At the r2SCAN molecular dynamics level, the recoil ejection of Hf from the surface of bare amorphous HfO2 (kick along the outward normal to the Hf atom, which has 5 Hf-O bonds to the surface and lies 1.85 Å below the highest atom, 1.19 nm² cell at 0 K, one trajectory after a recoil of 19.41 eV, the departing fragment being the kicked atoms with any ligands that hung on them, less any that have broken away) (remark: may be off, as the trajectory didn't conserve energy well; a learned potential made the glass) shows a rise of the departing fragment at 136.15 fs of 3.51 Å, a rise of the departing fragment at 196.42 fs of 4.01 Å and a rise of the departing fragment at 253.88 fs of 4.51 Å.